DFT results

Formula & Symmetry & Theory & Volume [Å³ per atom] \\
\hline
Sn6SiGe3 & Pm & PBEsol & 29.5 \\